DFT results

[DFT (r2SCAN)] Pd5ZnP (P4/mmm, #123): lattice constant a = 3.892 Å, lattice constant c = 6.804 Å